Simulation summary

## Ga₂Ge₂O₇ in P2/m, monoclinic
HSE06 results
minimum direct CB1–CB2 splitting near the CBM (HSE06, up to 5 eV): 1.06 eV